DFT results

wurtzite AlN with Be on 4.17% of the cation sites and Ge on 4.17% of the cation sites, stress-free, one quasi-random Al44Be2Ge2N48 cell by LDA => static permittivity perpendicular to c (at fixed strain) 8.26, static permittivity along c (at fixed strain) 9.73